HISS gives interstitial F in amorphous In-Ga-Zn-O with an In:Ga:Zn atomic ratio of 1:4:1 (remark: a learned potential made the glass; not checked against measurements; a lower hop is often missed; one hop doesn't show how mobile it is) a standard deviation over sites of the lowest single-hop barrier (charge -1, F moves to another place) of 0.50 eV.